Calculated properties

When Ti5Fe (space group Cmmm) is calculated with r2SCAN, the ΔHf is -0.04 eV/atom.